We ran r²SCAN-D4//ωB97X-D3(BJ) on the gas-phase dissociative electron attachment e⁻ + RhCp(CO)(NMe3) → RhCp(CO)⁻ + NMe3 (remark: not checked against measurements) and found that its thermochemical threshold energy at 0 K is -0.14 eV.
When the electron-attachment-induced cleavage of vapor-phase CH₂(SiCl₃)₂ into neutral SiCl₃CH₂SiCl₂ and the atomic chlorine anion (parent molecule: bis(trichlorosilyl)methane) is calculated with CCSD(T)//ωB97X-D3(BJ) (remark: not checked against measurements), the thermochemical threshold energy at 0 K is 1.25 eV.
We ran CCSD(T)//ωB97X-D3(BJ) on the electron-induced cleavage of a free RuF₂(NH₂) molecule into neutral RuF₂, the NH₂⁺ fragment ion and 2 outgoing electrons (remark: not checked against measurements; a ground state's spin is unsure) and found that its thermochemical threshold energy at 0 K is 13.18 eV.
When the electron-attachment-induced cleavage of vapor-phase SiClI into neutral SiI and the atomic chlorine anion is calculated with r²SCAN-D4//ωB97X-D3(BJ) (remark: not checked against measurements), the thermochemical threshold energy at 0 K is 0.71 eV.